With r2SCAN, we obtain for TiB2 [P6/mmm] (AlB2-type structure, in shear on (0001) along [1-100], other stresses relaxed) a minimum Ti–B distance at maximum stress among atoms that are neighbors in the unstrained crystal of 2.19 Å, a maximum Ti–B bond length at peak stress (bonds as defined in the unstrained crystal) of 2.87 Å, a smallest boron–boron separation at maximum stress between atoms that were neighbours at zero strain of 1.74 Å and a max. B-B interatomic distance at max. stress (zero-strain neighbor list) of 1.76 Å.